Relaxed structures from a DFT study of these cases:
- an O vacancy with added 2 H near the interface of HfO2/SiO2 on Si(001)
- an O vacancy near the interface of HfO2/SiO2 on Si(001)

They can include metastable forms and reference structures, such as a clean host or a free molecule. Learned potentials proposed many of the starting structures, and made any amorphous part.

A periodic cell (H6Hf33O129Si122, charge +2), relaxed in r2SCAN:
290
Lattice="10.8885 0 0 0 10.8885 0 1.0762 -0.3654 37.9438" pbc="T T T"
O 2.856 2.727 0.139
O 8.317 8.111 0.2
Si 4.035 3.852 0.27
Si 9.462 9.264 0.252
Si 1.589 1.732 0.395
Si 2.003 7.04 0.357
Si 4.102 9.383 0.396
Si 7.513 1.795 0.546
Si 7.2 6.965 0.479
Si 9.182 3.576 0.584
Si 0.241 8.139 1.528
Si 2.823 0.047 1.591
Si 5.675 2.774 1.635
Si 8.482 0.016 1.698
Si 3.029 5.457 1.705
Si 5.63 8.189 1.723
Si 0.099 2.759 1.835
Si 8.306 5.377 1.781
Si 4.269 1.37 2.955
Si 9.782 6.786 2.981
Si 1.529 9.524 2.979
Si 7.03 9.566 3.027
Si 6.926 4.095 3.143
Si 1.559 4.151 3.051
Si 4.341 6.799 3.112
Si 9.782 1.29 3.177
Si 5.624 0.017 4.364
Si 2.924 2.729 4.356
Si 8.347 2.697 4.424
Si 0.21 5.479 4.423
Si 2.909 8.181 4.368
Si 8.397 8.157 4.35
Si 5.643 5.46 4.518
Si 0.255 10.829 4.474
Si 4.281 9.533 5.747
Si 1.603 1.363 5.773
Si 6.976 1.351 5.762
Si 4.245 4.072 5.78
Si 9.731 4.08 5.76
Si 1.563 6.836 5.763
Si 7.054 6.828 5.794
Si 9.729 9.489 5.774
Si 2.945 0.005 7.145
Si 8.356 -0.015 7.095
Si 0.209 2.717 7.12
Si 5.629 2.718 7.115
Si 2.903 5.459 7.115
Si 11.085 8.149 7.141
Si 5.652 8.181 7.128
Si 8.391 5.436 7.15
Si 9.711 1.344 8.462
Si 4.31 1.371 8.505
Si 1.561 4.103 8.48
Si 6.991 4.064 8.478
Si 4.279 6.795 8.479
Si 9.744 6.795 8.523
Si 1.557 9.516 8.481
Si 7.024 9.538 8.491
Si 11.05 -0.036 9.821
Si 8.333 2.684 9.836
Si 2.95 2.767 9.826
Si 5.635 5.423 9.84
Si 2.923 8.16 9.843
Si 5.692 0.023 9.854
Si 11.103 5.436 9.876
Si 8.363 8.162 9.861
Si 1.555 1.366 11.066
Si 9.686 4.06 11.161
Si 1.575 6.808 11.242
Si 6.976 6.794 11.194
Si 4.319 9.541 11.155
Si 7.018 1.347 11.296
Si 4.313 4.088 11.265
Si 9.697 9.516 11.257
Si 2.958 0.074 12.401
Si 11.052 2.644 12.416
Si 8.332 5.432 12.538
Si 2.967 5.484 12.616
Si 5.639 8.171 12.566
Si 11.086 8.167 12.601
Si 8.33 -0.064 12.693
Si 5.662 2.72 12.672
Si 1.514 4.021 13.711
Si 1.67 9.589 13.754
Si 4.269 1.297 13.942
Si 9.793 1.301 13.91
Si 9.707 6.759 13.938
Si 7.061 4.082 14.035
Si 4.276 6.91 14.045
Si 6.934 9.453 14.107
Si 2.612 2.503 15.07
Si 10.93 5.145 15.097
Si 0.56 0.185 15.159
Si 8.76 2.912 15.215
Si 6.126 5.94 15.158
Si 7.949 7.605 15.262
Si 3.262 8.766 15.251
Si 5.079 10.387 15.262
O 1.564 1.383 15.652
O 9.86 4.037 15.722
H 0.824 5.811 16.163
O 3.065 3.356 16.39
O 8.204 2.115 16.534
O 11.141 10.238 16.545
H 5.413 -0.093 16.658
H 4.418 6.122 16.744
O 2.449 8.638 16.713
O 5.28 5.675 16.8
O 8.574 7.942 17.075
H 8.057 8.672 17.456
Si 1.232 9.381 17.534
O 6.531 3.632 17.715
Si 2.601 3.381 17.944
Si 7.864 2.701 18.006
O 9.987 5.864 17.962
O 1.085 3.988 18.081
O 11.11 8.247 18.137
Si 5.399 4.649 18.198
Si 9.762 7.409 18.299
O 9.232 3.433 18.506
O 3.866 4.283 18.537
O 2.721 1.918 18.582
Si 10.504 4.456 18.673
O 1.89 10.29 18.689
O 7.314 1.58 19.001
O 6.038 5.554 19.335
Si 2.068 0.785 19.549
O 8.96 7.725 19.661
O 0.585 1.349 19.903
O 6.693 10.072 19.979
O 10.717 4.788 20.214
O 9.131 0.358 20.338
Si 7.514 0.576 20.268
O 2.942 0.582 20.874
Si 6.436 5.211 20.894
Si 10.381 1.088 21.052
O 7.865 4.527 21.106
Si 9.203 8.033 21.273
O 5.292 4.189 21.441
Hf 5.994 8.852 21.388
O 6.443 6.708 21.518
O 10.412 8.98 21.5
O 3.25 5.772 21.648
O 7.09 1.199 21.676
O 4.141 8.226 21.698
O 10.038 2.468 21.894
Hf 9.749 4.501 21.882
O 9.337 6.621 22.098
O 1.558 7.724 22.126
O 7.892 8.636 22.096
O 2.884 3.15 22.161
Si 3.892 4.395 22.205
O 10.981 0.296 22.329
Si 3.032 7.225 22.325
O 5.339 10.333 22.606
Hf 3.186 1.054 22.805
O 11.324 4.85 23.15
Hf 0.705 9.255 23.11
O 2.591 9.97 23.278
Hf 7.61 6.706 23.385
Hf 6.591 0.877 23.585
O 4.922 1.998 23.613
O 1.598 1.819 23.71
O 3.841 4.646 23.849
O 6.489 5.066 23.791
Hf 10.443 1.551 23.982
O 8.417 2.013 24.004
O 8.884 4.903 23.955
O 3.385 7.278 23.998
O 5.888 7.694 23.995
Hf 1.86 3.839 24.19
Hf 4.427 9.261 24.198
O 11.491 7.851 24.643
O 10.655 10.613 24.734
Hf 10.453 6.061 24.762
O 8.773 7.503 24.81
O 6.236 10.179 24.913
Hf 7.509 3.644 25.009
Hf 5.051 5.969 24.967
O 3.728 0.351 25.058
O 11.019 3.096 25.254
O 1.406 5.503 25.472
O 6.6 1.703 25.568
Hf 4.562 2.231 25.761
O 2.731 3.026 25.896
O 5.597 4.05 25.89
Hf 2.168 7.341 26.022
O 3.73 8.795 26.067
O 6.722 6.3 26.285
O 3.778 6.058 26.489
O 8.61 9.8 26.537
O 9.818 6.022 26.624
Hf 6.822 -0.229 26.797
O 1.464 0.799 26.844
Hf 8.313 7.621 26.812
Hf 10.528 10.446 26.802
O 8.008 3.786 26.893
O 1.286 9.138 26.873
Hf 3.016 10.498 26.942
O 9.931 1.481 27.023
Hf 0.943 2.736 27.176
O 4.708 0.889 27.355
O 6.516 8.818 27.563
Hf 6.52 4.94 27.876
O 9.974 7.968 28.041
O 1.962 6.926 28.068
O 7.282 1.153 28.205
O 10.397 3.937 28.203
O 2.257 3.804 28.314
Hf 8.885 2.519 28.384
O 4.924 3.659 28.39
Hf 3.384 5.487 28.488
O 8.023 6.201 28.535
Hf 9.957 5.871 28.774
O 5.234 6.391 28.832
O 2.766 9.751 28.884
O 10.629 10.358 28.871
Hf 0.837 8.531 28.991
Hf 5.612 1.905 29.21
O 0.929 1.887 29.333
O 7.306 3.502 29.394
Hf 5.774 8.331 29.398
O 5.426 10.491 29.646
O 3.741 1.527 29.888
O 11.087 6.945 30.115
Hf 2.36 2.982 30.204
O 9.286 1.909 30.271
O 2.931 5.119 30.371
O 7.385 8.198 30.376
Hf 3.633 10.384 30.53
Hf 10.904 0.509 30.591
O 9.538 4.696 30.734
O 4.41 8.483 30.886
O 0.901 9.38 30.891
O 5.85 2.534 31.23
Hf 7.93 3.269 31.399
O 1.946 0.88 31.593
O 1.054 3.714 31.639
Si 7.711 8.414 31.946
Si 10.576 4.527 31.955
O 3.496 3.391 32.072
O 7.071 4.949 32.072
O 9.172 7.853 32.209
Hf 11.163 7.885 32.152
O 9.878 0.115 32.271
O 2.397 7.229 32.254
O 7.462 9.966 32.297
Si 4.83 2.614 32.508
Hf 2.518 5.203 32.458
O 7.799 1.722 32.617
O 11.236 5.832 32.626
O 3.205 9.852 32.687
O 6.497 7.607 32.764
Si 8.402 0.262 32.912
O 4.263 1.123 32.86
O 4.719 5.957 32.94
Si 2.744 0.491 32.984
O 9.752 3.607 33.05
Hf 4.054 7.967 32.966
Si 6.369 5.952 33.093
O 5.438 3.324 33.843
O 11.194 8.734 33.938
O 1.921 0.79 34.303
O 2.431 5.206 34.416
O 8.254 0.075 34.534
O 7.177 5.842 34.507
Si 9.974 3.447 34.714
O 3.407 7.624 34.818
O 11.499 2.893 35.057
O 8.78 2.519 35.245
O 9.25 7.474 35.244
O 3.481 2.546 35.323
O 9.633 4.921 35.271
Si 1.947 1.968 35.429
Si 5.107 2.803 35.368
Si 2.432 6.458 35.437
Si 10.747 8.143 35.363
Si 7.804 1.25 35.546
O 6.191 1.576 35.518
Si 8.479 6.064 35.464
O 11.816 6.987 35.734
O 5.432 3.808 36.616
O 10.798 9.227 36.606
O 1.851 1.277 36.895
O 2.86 5.881 36.9
O 8.152 0.784 37.047
O 7.86 5.989 36.968
H 5.83 9.59 37.133
H 10.75 3.641 37.204
O 4.093 7.882 37.875

A periodic cell (H6Hf33O129Si122), relaxed in r2SCAN:
290
Lattice="10.8885 0 0 0 10.8885 0 1.0762 -0.3654 37.9438" pbc="T T T"
O 2.806 2.701 0.12
O 8.263 8.086 0.174
Si 3.986 3.823 0.281
Si 9.41 9.237 0.256
Si 1.544 1.703 0.397
Si 1.944 7.007 0.365
Si 4.038 9.35 0.38
Si 7.149 6.941 0.475
Si 7.459 1.762 0.55
Si 9.124 3.539 0.577
Si 0.18 8.103 1.524
Si 2.765 0.011 1.58
Si 5.617 2.736 1.632
Si 2.969 5.424 1.705
Si 5.565 8.157 1.703
Si 8.422 10.87 1.695
Si 10.929 2.724 1.825
Si 8.247 5.343 1.765
Si 4.205 1.333 2.943
Si 1.493 4.116 3.041
Si 9.717 6.747 2.966
Si 1.467 9.491 2.968
Si 6.96 9.531 3.007
Si 6.867 4.062 3.129
Si 4.28 6.77 3.099
Si 9.722 1.256 3.168
Si 5.554 -0.023 4.346
Si 2.854 2.688 4.337
Si 8.319 8.112 4.319
Si 8.28 2.66 4.411
Si 0.14 5.441 4.407
Si 2.841 8.146 4.355
Si 5.576 5.423 4.496
Si 0.185 10.787 4.462
Si 6.903 1.311 5.74
Si 4.175 4.035 5.75
Si 9.661 4.044 5.743
Si 1.489 6.798 5.743
Si 9.643 9.439 5.737
Si 4.21 9.498 5.729
Si 1.532 1.325 5.752
Si 6.981 6.79 5.77
Si 2.87 -0.033 7.122
Si 5.551 2.679 7.083
Si 11.024 2.675 7.096
Si 2.829 5.414 7.083
Si 8.311 5.397 7.125
Si 5.577 8.14 7.103
Si 10.988 8.101 7.106
Si 8.274 10.816 7.061
Si 9.627 1.29 8.411
Si 6.911 4.023 8.443
Si 4.197 6.754 8.442
Si 1.453 9.476 8.423
Si 4.233 1.337 8.477
Si 1.49 4.062 8.451
Si 9.659 6.748 8.503
Si 6.942 9.492 8.47
Si 10.965 -0.075 9.775
Si 5.599 -0.021 9.82
Si 8.251 2.62 9.774
Si 2.871 2.727 9.806
Si 5.558 5.388 9.798
Si 11.018 5.373 9.842
Si 2.8 8.114 9.767
Si 8.277 8.114 9.842
Si 1.465 1.32 11.036
Si 9.613 3.962 11.103
Si 4.171 9.5 11.062
Si 4.236 4.059 11.23
Si 6.889 6.739 11.17
Si 1.478 6.766 11.193
Si 9.624 9.486 11.217
Si 6.94 1.306 11.251
Si 2.855 0.025 12.359
Si 10.968 2.575 12.404
Si 5.487 8.143 12.441
Si 8.283 5.349 12.455
Si 8.248 -0.103 12.648
Si 5.594 2.685 12.623
Si 2.867 5.451 12.566
Si 10.989 8.116 12.562
Si 1.415 3.996 13.679
Si 1.582 9.539 13.74
Si 9.534 6.749 13.84
Si 9.723 1.225 13.934
Si 4.172 1.275 13.876
Si 6.816 9.357 13.917
Si 7.016 4.031 13.965
Si 4.176 6.882 13.962
Si 6.157 6.01 14.885
Si 2.537 2.489 15.037
Si 10.821 5.194 15.001
Si 7.771 7.603 15.113
Si 5.053 10.37 15.13
Si 0.532 0.125 15.193
Si 8.71 2.903 15.182
Si 3.252 8.755 15.17
O 1.512 1.358 15.659
O 9.786 4.062 15.656
H 0.737 5.836 16.069
O 3.045 3.345 16.342
H 5.396 -0.136 16.531
O 8.226 2.156 16.565
H 4.488 6.192 16.646
O 11.222 10.16 16.621
O 5.343 5.74 16.723
O 2.568 8.643 16.705
H 9.543 9.167 16.988
O 9.087 8.462 17.466
Si 1.427 9.398 17.6
O 6.57 3.696 17.745
Si 2.656 3.49 17.903
Si 7.927 2.808 18.01
O 1.141 4.077 18.084
Si 5.45 4.777 18.109
O 10.174 6.045 18.055
O 9.28 3.595 18.476
O 3.907 4.42 18.451
Si 10.021 7.608 18.467
O 0.604 8.307 18.481
O 2.833 2.08 18.645
O 2.142 10.433 18.616
Si 10.576 4.591 18.667
O 7.458 1.702 19.077
O 6.063 5.618 19.332
Si 2.207 0.887 19.526
O 0.691 1.371 19.891
O 9.213 7.644 19.887
O 6.793 10.16 20.037
Si 7.629 0.656 20.299
O 10.778 4.783 20.252
O 9.24 0.391 20.414
O 3.057 0.659 20.875
Si 6.455 5.246 20.869
Si 10.516 1.123 21.062
O 7.901 4.608 21.155
Hf 6.08 8.872 21.343
O 5.32 4.22 21.445
Si 9.284 8.027 21.439
O 6.442 6.716 21.562
O 7.189 1.269 21.718
O 3.288 5.823 21.68
O 10.358 9.096 21.774
O 10.117 2.485 21.93
Hf 9.794 4.522 21.88
O 4.226 8.28 21.88
O 1.61 7.8 22.149
O 2.899 3.2 22.172
Si 3.923 4.43 22.209
O 7.895 8.589 22.169
O 11.205 0.382 22.332
O 9.45 6.637 22.307
Si 3.068 7.262 22.38
O 5.478 10.32 22.613
Hf 3.214 1.106 22.799
O 11.351 4.856 23.188
Hf 0.791 9.324 23.196
O 2.692 10.026 23.303
Hf 7.607 6.667 23.42
Hf 6.646 0.89 23.588
O 4.959 1.996 23.617
O 1.678 1.875 23.789
O 3.88 4.656 23.866
O 6.502 5.03 23.85
Hf 10.508 1.602 23.973
O 8.902 4.883 24.024
O 8.477 2.017 24.056
O 3.387 7.272 24.057
O 5.915 7.646 24.107
Hf 1.905 3.884 24.229
Hf 4.501 9.248 24.174
O 10.701 -0.227 24.746
O 11.519 7.888 24.687
Hf 10.463 6.098 24.752
O 8.76 7.5 24.855
O 6.281 10.18 24.93
Hf 5.074 5.953 25.023
O 3.78 0.371 25.113
Hf 7.55 3.639 25.054
O 11.053 3.108 25.29
O 1.413 5.533 25.497
O 6.629 1.703 25.587
Hf 4.586 2.227 25.769
O 2.773 3.062 25.945
O 5.626 4.043 25.962
Hf 2.196 7.359 26.044
O 3.759 8.81 26.067
O 6.74 6.292 26.351
O 3.789 6.055 26.532
O 9.84 6.035 26.637
O 8.652 9.805 26.559
Hf 6.869 -0.217 26.8
Hf 8.332 7.617 26.838
Hf 10.566 10.464 26.813
O 1.502 0.809 26.87
O 8.033 3.785 26.947
O 1.317 9.154 26.9
Hf 3.063 10.506 26.951
O 9.962 1.489 27.061
Hf 0.971 2.743 27.191
O 4.736 0.919 27.397
O 6.534 8.842 27.586
Hf 6.54 4.937 27.922
O 1.987 6.94 28.101
O 9.999 7.969 28.07
O 7.307 1.155 28.231
O 10.424 3.939 28.229
O 2.265 3.818 28.347
Hf 8.913 2.522 28.414
O 4.93 3.69 28.471
Hf 3.407 5.493 28.52
O 8.054 6.19 28.575
Hf 9.987 5.873 28.779
O 5.25 6.409 28.867
O 2.798 9.75 28.906
O 10.651 10.363 28.886
Hf 0.86 8.534 29.008
Hf 5.626 1.905 29.23
O 0.941 1.887 29.358
O 7.319 3.485 29.43
Hf 5.776 8.349 29.41
O 5.442 10.507 29.689
O 3.749 1.53 29.912
O 11.107 6.943 30.136
Hf 2.371 2.985 30.22
O 9.305 1.907 30.305
O 2.932 5.128 30.401
O 7.388 8.194 30.381
Hf 10.915 0.507 30.607
Hf 3.644 10.391 30.553
O 9.541 4.69 30.748
O 4.419 8.489 30.912
O 0.909 9.378 30.911
O 5.855 2.525 31.257
Hf 7.937 3.26 31.421
O 1.953 0.872 31.608
O 1.054 3.706 31.659
Si 10.576 4.519 31.968
Si 7.71 8.401 31.95
O 3.494 3.385 32.089
O 7.062 4.944 32.068
O 9.169 7.836 32.212
Hf 11.161 7.878 32.159
O 9.881 0.099 32.285
O 2.389 7.227 32.271
O 7.463 9.953 32.301
Si 4.827 2.608 32.525
Hf 2.511 5.197 32.47
O 7.801 1.705 32.629
O 11.231 5.824 32.644
O 3.205 9.844 32.714
O 6.495 7.597 32.77
Si 8.403 0.246 32.92
O 4.259 1.116 32.879
O 4.71 5.951 32.943
Si 2.741 0.482 33.002
Hf 4.046 7.96 32.981
O 9.74 3.599 33.056
Si 6.359 5.942 33.091
O 5.427 3.323 33.859
O 11.173 8.732 33.943
O 1.899 0.776 34.307
O 2.425 5.188 34.424
O 8.241 0.055 34.538
O 7.161 5.822 34.502
Si 9.954 3.432 34.723
O 3.397 7.603 34.83
O 11.481 2.881 35.051
O 8.757 2.501 35.242
O 9.228 7.455 35.232
O 3.458 2.529 35.317
O 9.612 4.906 35.275
Si 1.924 1.954 35.434
Si 5.084 2.789 35.379
Si 2.414 6.439 35.446
Si 10.723 8.131 35.364
Si 7.78 1.23 35.547
O 6.167 1.557 35.509
Si 8.457 6.048 35.467
O 11.794 6.973 35.718
O 5.402 3.787 36.626
O 10.763 9.206 36.608
O 1.814 1.253 36.887
O 2.814 5.844 36.904
O 8.118 0.755 37.04
O 7.819 5.968 36.955
H 5.756 9.551 37.106
H 10.684 3.587 37.189
O 4.025 7.851 37.86

A periodic cell (H6Hf33O129Si122), relaxed in r2SCAN:
290
Lattice="10.8885 0 0 0 10.8885 0 1.0762 -0.3654 37.9438" pbc="T T T"
O 2.865 2.768 0.117
O 8.328 8.149 0.168
Si 9.474 9.303 0.247
Si 4.047 3.89 0.271
Si 1.606 1.769 0.409
Si 2.018 7.085 0.366
Si 4.112 9.423 0.398
Si 7.214 7.007 0.482
Si 7.526 1.834 0.557
Si 9.195 3.617 0.587
Si 0.256 8.187 1.528
Si 2.841 0.089 1.6
Si 5.689 2.82 1.638
Si 8.502 0.058 1.7
Si 3.048 5.502 1.707
Si 5.645 8.235 1.723
Si 0.116 2.808 1.839
Si 8.324 5.424 1.782
Si 4.284 1.419 2.962
Si 9.798 6.837 2.983
Si 1.541 9.572 2.987
Si 7.045 9.615 3.028
Si 6.94 4.146 3.145
Si 1.574 4.203 3.056
Si 4.358 6.847 3.117
Si 9.798 1.338 3.181
Si 5.644 0.071 4.369
Si 2.942 2.784 4.361
Si 8.363 2.751 4.429
Si 0.229 5.536 4.427
Si 2.926 8.233 4.375
Si 8.417 8.212 4.351
Si 0.27 -0.007 4.483
Si 5.662 5.512 4.524
Si 1.62 1.421 5.775
Si 6.992 1.41 5.771
Si 4.263 4.127 5.79
Si 9.747 4.14 5.764
Si 1.579 6.893 5.773
Si 7.076 6.886 5.792
Si 9.74 9.546 5.782
Si 4.299 9.591 5.752
Si 8.371 0.047 7.107
Si 2.965 0.07 7.148
Si 0.229 2.779 7.121
Si 5.647 2.776 7.129
Si 2.922 5.519 7.125
Si 5.681 8.243 7.125
Si 8.411 5.502 7.155
Si 0.212 8.211 7.151
Si 4.324 1.43 8.523
Si 9.73 1.415 8.465
Si 7.01 4.135 8.484
Si 1.574 4.164 8.489
Si 4.311 6.861 8.474
Si 9.761 6.861 8.536
Si 1.573 9.587 8.481
Si 7.036 9.602 8.505
Si 11.068 0.037 9.823
Si 2.967 2.836 9.842
Si 8.363 2.767 9.839
Si 5.656 5.494 9.85
Si 2.963 8.239 9.823
Si 5.698 0.079 9.879
Si 11.122 5.499 9.889
Si 8.38 8.233 9.874
Si 1.568 1.437 11.084
Si 9.692 4.146 11.193
Si 1.635 6.88 11.207
Si 6.991 6.866 11.208
Si 4.335 9.584 11.192
Si 7.043 1.429 11.281
Si 4.33 4.16 11.28
Si 9.725 9.593 11.262
Si 2.957 0.129 12.422
Si 11.063 2.719 12.439
Si 8.353 5.537 12.572
Si 3.017 5.595 12.633
Si 5.661 8.22 12.606
Si 11.145 8.215 12.551
Si 8.325 0.014 12.684
Si 5.708 2.811 12.673
Si 1.516 4.154 13.7
Si 1.65 9.657 13.784
Si 4.302 1.367 13.923
Si 9.778 1.383 13.929
Si 9.699 6.941 13.913
Si 7.004 4.26 14.059
Si 4.356 6.942 14.13
Si 6.985 9.475 14.107
Si 2.625 2.598 15.007
Si 10.898 5.289 15.066
Si 0.539 0.261 15.203
Si 8.716 3.053 15.16
Si 3.279 8.804 15.232
Si 5.11 10.436 15.235
Si 8.96 8.746 15.276
Si 6.142 6.037 15.455
O 1.554 1.513 15.571
O 9.835 4.159 15.686
H 0.803 5.88 16.174
O 3.086 3.398 16.407
H 4.196 4.702 16.363
O 8.174 2.242 16.49
H 5.408 -0.015 16.633
O 4.968 5.205 16.74
O 2.462 8.67 16.707
O 11.319 10.481 16.709
H 7.847 7.114 16.793
O 8.615 7.755 16.995
Si 1.257 9.377 17.55
Si 7.899 2.66 18.013
Si 2.581 3.249 17.958
O 6.522 3.532 17.987
O 11.048 8.268 18.041
O 1.088 3.882 18.114
O 10.054 5.823 18.065
Si 5.301 4.524 18.243
Si 9.725 7.388 18.226
O 2.653 1.723 18.449
O 9.265 3.373 18.556
O 3.831 4.021 18.712
Si 10.532 4.399 18.697
O 7.464 1.421 18.929
O 1.907 10.098 18.858
O 5.885 5.569 19.316
Si 2.066 0.675 19.536
O 8.989 7.679 19.661
O 0.597 1.279 19.914
O 6.692 10.029 19.994
Si 7.552 0.51 20.25
O 10.767 4.674 20.262
O 9.151 0.241 20.438
Si 6.395 5.186 20.829
O 2.97 0.597 20.868
Si 10.405 1.022 21.064
O 7.843 4.528 21.052
Si 9.204 7.97 21.252
Hf 6.007 8.792 21.342
O 5.298 4.146 21.454
O 6.401 6.658 21.517
O 7.09 1.19 21.634
O 10.383 8.933 21.574
O 3.272 5.751 21.668
O 10.033 2.399 21.913
Hf 9.72 4.443 21.854
O 4.15 8.224 21.869
O 9.333 6.563 22.103
O 7.874 8.561 22.082
O 2.86 3.138 22.176
Si 3.898 4.358 22.208
O 1.556 7.679 22.158
O 11.05 0.263 22.345
Si 3.024 7.179 22.374
O 5.389 10.281 22.583
Hf 3.161 1.03 22.789
Hf 0.701 9.222 23.127
O 11.295 4.802 23.157
O 2.59 9.949 23.284
Hf 7.593 6.642 23.361
Hf 6.589 0.849 23.534
O 4.913 1.957 23.582
O 1.596 1.804 23.734
O 6.476 5.01 23.819
O 3.845 4.597 23.862
Hf 10.443 1.526 23.971
O 8.415 1.98 24.007
O 8.864 4.859 23.965
O 3.359 7.207 24.048
O 5.886 7.623 24.037
Hf 4.44 9.201 24.14
Hf 1.85 3.817 24.185
Hf 10.439 6.027 24.746
O 11.472 7.821 24.665
O 10.642 10.588 24.74
O 8.745 7.456 24.801
O 6.231 10.151 24.891
Hf 7.505 3.603 25.021
Hf 5.046 5.924 24.99
O 3.724 0.33 25.054
O 11.008 3.062 25.265
O 6.587 1.671 25.546
O 1.389 5.474 25.473
Hf 4.549 2.196 25.724
O 2.724 3.002 25.905
O 5.591 4.01 25.93
Hf 2.164 7.313 26.019
O 3.722 8.771 26.037
O 6.709 6.272 26.32
O 3.768 6.023 26.511
O 8.606 9.77 26.529
O 9.801 5.995 26.618
Hf 6.823 -0.243 26.762
O 1.459 0.771 26.849
Hf 8.306 7.59 26.798
Hf 10.526 10.415 26.8
O 8.002 3.759 26.908
O 1.288 9.117 26.872
Hf 3.023 10.472 26.912
O 9.927 1.449 27.036
Hf 0.945 2.711 27.172
O 4.696 0.888 27.351
O 6.496 8.818 27.558
Hf 6.518 4.919 27.898
O 9.98 7.95 28.023
O 1.955 6.904 28.075
O 7.269 1.136 28.192
O 10.395 3.913 28.204
O 2.248 3.792 28.323
Hf 8.882 2.494 28.383
O 4.913 3.673 28.455
Hf 3.389 5.47 28.502
O 8.03 6.179 28.55
Hf 9.963 5.853 28.761
O 5.234 6.392 28.849
O 2.778 9.726 28.869
O 10.626 10.335 28.879
Hf 0.843 8.513 28.983
Hf 5.603 1.882 29.212
O 0.93 1.869 29.344
O 7.308 3.476 29.404
Hf 5.767 8.335 29.393
O 5.415 10.495 29.663
O 3.731 1.514 29.894
O 11.079 6.938 30.112
Hf 2.358 2.975 30.208
O 9.286 1.886 30.274
O 2.91 5.115 30.383
O 7.385 8.216 30.366
Hf 3.609 10.372 30.526
Hf 10.905 0.493 30.591
O 9.544 4.676 30.734
O 4.405 8.479 30.887
O 0.928 9.367 30.887
O 5.853 2.512 31.235
Hf 7.933 3.255 31.4
O 1.947 0.868 31.603
O 1.056 3.694 31.655
Si 7.716 8.41 31.938
Si 10.579 4.514 31.957
O 3.504 3.386 32.072
O 7.073 4.938 32.069
Hf 11.171 7.875 32.147
O 9.178 7.846 32.192
O 9.884 0.1 32.278
O 2.4 7.218 32.256
O 7.468 9.957 32.314
Si 4.835 2.605 32.514
Hf 2.519 5.192 32.47
O 7.809 1.711 32.62
O 11.24 5.823 32.622
O 3.209 9.845 32.695
O 6.503 7.596 32.75
Si 8.41 0.254 32.925
O 4.264 1.119 32.874
O 4.726 5.951 32.944
Si 2.748 0.484 32.995
Hf 4.059 7.961 32.962
O 9.751 3.606 33.055
Si 6.377 5.944 33.092
O 5.447 3.324 33.841
O 11.197 8.738 33.923
O 1.926 0.79 34.313
O 2.438 5.216 34.426
O 8.26 0.081 34.547
O 7.188 5.846 34.502
Si 9.979 3.455 34.722
O 3.413 7.633 34.811
O 11.505 2.897 35.05
O 8.779 2.529 35.241
O 9.257 7.486 35.225
O 3.486 2.557 35.31
O 9.639 4.932 35.267
Si 1.955 1.974 35.437
Si 5.113 2.814 35.374
Si 2.439 6.473 35.446
Si 10.752 8.16 35.358
O 6.195 1.583 35.518
Si 8.486 6.079 35.468
Si 7.808 1.259 35.56
O 11.818 7 35.72
O 5.443 3.832 36.603
O 10.81 9.251 36.588
O 1.864 1.295 36.902
O 2.869 5.915 36.908
O 7.869 6.019 36.967
O 8.162 0.808 37.057
H 5.834 9.631 37.129
H 10.752 3.67 37.197
O 4.107 7.922 37.859
